{"compound": "trigonal WSiC2", "space_group": "P3m1, trigonal", "system": "+2.25% (0001) biaxial strain, out-of-plane dimension fixed", "method": "PBEsol+SOC", "calculated energy gap [eV]": 0.00}